DFT results

MACE-MPA-0 (machine-learned potential) gives neutral Vac_Sc (next to 3 As and 3 Te) in Sc6GeAs2Te3 (space group P-1, #2) (pure-element reservoirs, 36-atom supercell) a formation enthalpy of 2.11 eV.

r2SCAN meta-GGA gives a neutral N vacancy (site 4 of 7) in Sc4In2AlN7 (space group Imm2) (28-atom cell, from the pure elements) a formation enthalpy of 3.45 eV.

GAM gives neutral P_i in In7N2PAs4 (space group Imm2, #44) (pure-element reservoirs, 28-atom supercell) (remark: doubtful: it includes the strain energy of another functional's geometry) a formation enthalpy of 1.37 eV.

GAM predicts that neutral Vac_Sr in K2SrCr2O8 (space group R-3m, #166) (pure-element reservoirs, 52-atom supercell) (remark: doubtful: it includes the strain energy of another functional's geometry) has a formation enthalpy of 10.03 eV.

PET-OMat-S (machine-learned potential) gives neutral Cd_Zn in MgCd2Zn2O5 (space group Cm, #8) (pure-element reservoirs, 30-atom supercell) a formation enthalpy of 0.97 eV.

DFT (PBEsol) gives neutral O_i in Ta3AlB8 (space group P6/mmm, #191) (pure-element reservoirs, 48-atom supercell) (remark: doubtful) a formation enthalpy of -0.65 eV.

DFT (PBEsol) gives neutral Cu_Pt in RhPt2Cu5 (space group I4/mmm, #139) (pure-element reservoirs, 32-atom supercell) a formation enthalpy of 0.27 eV.

r2SCAN-L gives neutral Cu_Al (next to 8 Al, 1 Mo and 3 Ta) in TaMoCuAl8 (space group Cm, #8) (pure-element reservoirs, 33-atom supercell) (remark: doubtful: it includes the strain energy of another functional's geometry) a formation enthalpy of 0.57 eV.

BEEF-vdW predicts that a neutral Co-on-Cu antisite (next to 5 Al, 2 Co and 4 Cu) in CoCu5Al4 (space group C2/m) (30-atom cell, from the pure elements) (remark: doubtful: it includes the strain energy of another functional's geometry) has a formation enthalpy of -0.21 eV.

DFT-LDA gives neutral Si_Ni (4-fold site) in LaNi2Si2 (space group P4/nmm, #129) (pure-element reservoirs, 30-atom supercell) (remark: doubtful: it includes the strain energy of another functional's geometry) a formation enthalpy of -0.06 eV.

r2SCAN meta-GGA predicts that a neutral Pt-on-Ta antisite in Ta2Pt9Ni (space group P4/mmm) (24-atom cell, from the pure elements) has a formation enthalpy of 3.18 eV.

MS-B86bl predicts that neutral O_i in Y3Zn11 (space group C2/m, #12) (in the yttrium-rich limit, using a cell of 28 atoms) (remark: doubtful: it includes the strain energy of another functional's geometry) has a formation enthalpy of -2.73 eV.